Simulation summary

* K2NiBr6 (P4/mnc): r²SCAN+rVV10 volume per atom 27.9 Å³/atom